With DFT (PBEsol), we obtain for AcHf2N3 (space group P-3m1) a shear elastic modulus of 146 GPa and an E-modulus of 353 GPa.

With r2SCAN+rVV10, we obtain for the strontium aluminum nitride Sr₃AlN₃ (space group #14) a shear elastic modulus of 42 GPa and an E-modulus of 108 GPa.

With r2SCAN meta-GGA, we obtain for the cesium scandium oxide CsScO₂ (space group #33) a shear elastic modulus of 19 GPa and an E-modulus of 51 GPa.

With r2SCAN meta-GGA, we obtain for NiRu₃Pt₃ intermetallic (space group #62) a shear elastic modulus of 105 GPa and an E-modulus of 280 GPa.

With r2SCAN meta-GGA, we obtain for LuSc₂WRu₄ intermetallic (space group #139) a shear elastic modulus of 96 GPa and an E-modulus of 246 GPa.

Calculations on the nickel tin telluride Ni₂SnTe₃ (space group #4) with r2SCAN meta-GGA yield a shear elastic modulus of 44 GPa and an E-modulus of 111 GPa.

Calculations on the barium titanium niobium oxide Ba₄Ti₂Nb₄O₁₃ (space group #42) with r2SCAN meta-GGA yield a shear elastic modulus of 80 GPa and an E-modulus of 202 GPa.

Calculations on SrLa₅W₂O₁₂Cl₅ (space group #2) with r2SCAN+rVV10 yield a shear elastic modulus of 48 GPa and an E-modulus of 122 GPa.

With DFT (PBEsol), we obtain for the barium strontium germanide Ba₄SrGe₃ (space group #140) a shear elastic modulus of 16 GPa and an E-modulus of 40 GPa.

With r2SCAN meta-GGA, we obtain for Ir₇Cu intermetallic (space group #225) a shear elastic modulus of 176 GPa and an E-modulus of 451 GPa.

With r2SCAN meta-GGA, we obtain for the barium palladium platinum silicide Ba₄PdPt₃Si₄ (space group #146) a shear elastic modulus of 30 GPa and an E-modulus of 80 GPa.

With r2SCAN meta-GGA, we obtain for Ca₃Tm₂Ge₃O₁₂ (space group #230) a shear elastic modulus of 59 GPa and an E-modulus of 152 GPa.